Simulation summary

Formula, Case, Functional, Remark, Result
H3O⁺-mediated Si–N hydrolysis in the SiN_x cluster model Si(NHSiH3)(OH)2-NHSiH3 in aqueous acid, "3 further explicit waters, etchant at 1 mol/L, associative path", ωB97M-V/C-PCM//B3LYP-D4, "this method missed its lab check; in ωB97M-V/SMD it lies below a neighboring minimum, so is no barrier from that side", "Gibbs energy of the second transition state relative to the separated reactants (H transfer, 25 °C) 32.2 kJ/mol"
splitting of the Si–Br bond in Si(SiH3)3–Br (a cluster mimicking Si after halogen-based etching) on reaction with HF under aqueous conditions, "1 further explicit water, etchant at 1 mol/L, associative path", ωB97M-V/SMD//B3LYP-D4, "this method missed its lab check; no saddle was found, so a constrained structure stands in for it; in ωB97M-V/SMD it lies below a neighboring minimum, so is no barrier from that side", "Gibbs energy of the second transition state relative to the separated reactants (Si-Br breaks, 25 °C) 28.6 kJ/mol"
Si-N bond breaking by F⁻(aq) in SiCN modeled as a SiF3-NHCH3 cluster, "3 further explicit waters, etchant at 1 mol/L, associative path", r2SCAN-D4/SMD//B3LYP-D4, "this method missed its lab check; in ωB97M-V/SMD it lies below a neighboring minimum, so is no barrier from that side", "Gibbs energy of the second transition state relative to the separated reactants (Si-O forms, 25 °C) 8.2 kJ/mol; Gibbs energy of the third transition state relative to the separated reactants (3 H transfers, 25 °C) -5.7 kJ/mol"
Ga-As bond breaking by H2O in the water-solvated Ga(OH)2(H2O)-AsH2 cluster model of GaAs, "no further explicit waters, etchant at 1 mol/L, hydrolysis", LC-ωPBE-D3(BJ)/SMD//B3LYP-D4, this method missed its lab check; includes the metal's uptake of water; the metal may hold too few waters, "Gibbs energy of the second transition state relative to the separated reactants (Ga-As breaks, 25 °C) 28.5 kJ/mol"
W-N bond breaking by aqueous HF etchant on surface-oxidized W nitride (surface cluster model WO2(OH)-NHWO2OH), "3 further explicit waters, etchant at 1 mol/L, a path on which the metal first binds the new group", r2SCAN-D4/SMD//B3LYP-D4, "this method missed its lab check; in ωB97M-V/SMD it lies below a neighboring minimum, so is no barrier from that side; includes the metal's uptake of water; the metal may hold too few waters; forms with a further bridge, which can be much lower, were left out", "Gibbs energy of the second transition state relative to the separated reactants (W-N breaks and H transfer, 25 °C) -36.9 kJ/mol"
H3O⁺-mediated Si–N hydrolysis in the SiN_x cluster model Si(NH2)2(OH)-NH2 in aqueous acid, "3 further explicit waters, etchant at 1 mol/L, associative path", PBE0-D3(BJ)/SMD//B3LYP-D4, "this method missed its lab check; in ωB97M-V/SMD it lies below a neighboring minimum, so is no barrier from that side", "Gibbs energy of the second transition state relative to the separated reactants (H transfer, 25 °C) -15.7 kJ/mol; Gibbs energy of the third transition state relative to the separated reactants (2 H transfers, 25 °C) -14.7 kJ/mol"
"aqueous Si–O hydrolysis (cluster: Si(OH)3-OSi(OH)F2, model for: SiO2, reagent: H2O, assisting species: H3PO4)", "3 further explicit waters, etchant at 1 mol/L, associative path", ωB97M-V/C-PCM//B3LYP-D4, this method missed its lab check, "Gibbs energy of the second transition state relative to the separated reactants (H transfer, 25 °C) 74.8 kJ/mol; Gibbs energy of the second intermediate relative to the separated reactants (adduct, 25 °C) 68.3 kJ/mol"
"aqueous cleavage of the Si-Si bond of Si(OH)F-Si on an edge of a ten-atom cage cut from silicon and capped with H, as on a (100) face (a cluster model of silicon) by acid hydrolysis with H3O⁺", "3 further explicit waters, etchant at 1 mol/L, associative path", LC-ωPBE-D3(BJ)/SMD//B3LYP-D4, "this method missed its lab check; in ωB97M-V/SMD it lies below a neighboring minimum, so is no barrier from that side; probably too high, as the hydronium must stay beside the bond", "Gibbs energy of the second transition state relative to the separated reactants (H transfer, 25 °C) 94.4 kJ/mol; Gibbs energy of the fourth transition state relative to the separated reactants (2 H transfers, 25 °C) 124.2 kJ/mol"
"the aqueous cleavage of the Si-Si bond of Si(OH)2-Si on an edge of a ten-atom cage cut from silicon and capped with H, as on a (100) face (a cluster model of silicon) by acid hydrolysis with H3O⁺", "3 further explicit waters, etchant at 1 mol/L, direct path with no adduct", ωB97M-V/SMD//B3LYP-D4, "this method missed its lab check; in ωB97M-V/SMD it lies below a neighboring minimum, so is no barrier from that side; probably too high, as the hydronium must stay beside the bond", "Gibbs energy of the second transition state relative to the separated reactants (2 H transfers, 25 °C) 110.9 kJ/mol"
the aqueous cleavage of the Si-O bond of Si(OH)3-OSi(OH)3 (a cluster model of SiO2) by H3PO4, "no further explicit waters, etchant at 1 mol/L, associative path", PBE0-D3(BJ)/SMD//B3LYP-D4, this method missed its lab check; the vibrations don't confirm a saddle, "Gibbs energy of the second transition state relative to the separated reactants (Si-O breaks, 25 °C) 67.8 kJ/mol"
the aqueous cleavage of the Si-N bond of SiF3-NHSi(CH3)3 (a cluster model of SiCN) by water, "3 further explicit waters, in pure water, associative path", ωB97M-V/SMD//B3LYP-D4, "this method missed its lab check; in ωB97M-V/SMD it lies below a neighboring minimum, so is no barrier from that side", "Gibbs energy of the second transition state relative to the separated reactants (H transfer, 25 °C) 25.2 kJ/mol; Gibbs energy of the third transition state relative to the separated reactants (H transfer, 25 °C) 20.5 kJ/mol"
scission of the Si-N bond of SiF3-N(SiH3)2 (a Si3N4 model cluster) by OH⁻ in aqueous solution, "6 further explicit waters, etchant at 1 mol/L, associative path", ωB97M-V/SMD//B3LYP-D4, "this method missed its lab check; in ωB97M-V/SMD it lies below a neighboring minimum, so is no barrier from that side", "Gibbs energy of the second transition state relative to the separated reactants (Si-O forms, 25 °C) -42.0 kJ/mol; Gibbs energy of the fourth transition state relative to the separated reactants (Si-N breaks, 25 °C) -66.5 kJ/mol"